DFT-PBEsol gives neutral V_Sn (next to 1 Co and 8 Sn) in trigonal CoSn8 (space group P31m) (supercell size: 27 atoms) a mean outward shift of the defect site's first shell of neighbours of 0.011 Å and a largest shift of a host atom of 0.323 Å.